Calculated properties

Fe15O16 (space group C2/m, no. 12); r2SCAN+U; magnetic moment: 0.1 μB/atom
Ca2Rh5ZnSi2 (space group P4/mbm); r²SCAN; mean interband ε2 from 800 to 2500 nm: 32
GaRuFeV (space group F-43m, no. 216); r²SCAN; interband ε2 (0.5 eV): 10; interband ε2 (0.75 eV): 19; interband ε2 (1 eV): 31; interband ε2 (1.25 eV): 25; interband ε2 (1.5 eV): 37; interband ε2 (2 eV): 51
MnCoY2O6 (space group P21/c, no. 14); r2SCAN+U; mean Bader basin volume (Y): 11.9 Å³; mean Bader basin volume (Co): 8.5 Å³; mean Bader basin volume (Mn): 6.6 Å³; mean Bader basin volume (O): 11.8 Å³
Fr2SiP2 (space group Ibam); r2SCAN+rVV10 shifted to the HSE06 gap; computed onset above band gap: 0.54 eV; onset of direct absorption at 10 per μm: 2.81 eV; direct absorption at 589 nm: 0.00 per μm; efficiency of an ideal solar cell 0.5 μm thick by direct absorption: 11.5 %
RhMn3Te8 (space group R-3m, no. 166); r2SCAN+rVV10; site moments (Mn): 3.53 μB; site moments (Rh): -0.07 μB
C44H32 (space group P-1, no. 2); r2SCAN+rVV10; electron effective mass: 1.20 m_e
Zn3AgSr2 (space group Cm, no. 8); r²SCAN; plasma frequency: 3.56 eV; rms Fermi velocity: 4.22 ×10⁵ m/s; resistivity times mean free path: 19.1 ×10⁻¹⁶ Ω m²; lowest plasma frequency: 3.18 eV; highest plasma frequency: 4.10 eV; resistivity times mean free path along best axis: 17.5 ×10⁻¹⁶ Ω m²
AlZn2Rh4Hf (space group P4/mmm, no. 123); r²SCAN; elastic constant (C11): 327 GPa; elastic constant (C12): 120 GPa; elastic constant (C13): 158 GPa; elastic constant (C33): 303 GPa; elastic constant (C44): 106 GPa; elastic constant (C66): 88.4 GPa
HgPbBaO2I2 (space group Cm, no. 8); r2SCAN+rVV10 shifted to the HSE06 gap; refractive index at 589 nm (at 46° from c): 2.31; refractive index at 589 nm (along b): 2.35; refractive index at 589 nm (at 12° from a): 2.42
CaRu2C2 (space group Fddd); r²SCAN; volume: 13 Å³/atom
In2Pd6Sr3 (space group Im-3m, no. 229); r²SCAN; states at the Fermi level per eV per atom of its element (Sr 4d): 0.47; states at the Fermi level per eV per atom of its element (Pd 4d): 0.19; states at the Fermi level per eV per atom of its element (In 5s): 0.064; states at the Fermi level per eV per atom of its element (In 5p): 0.51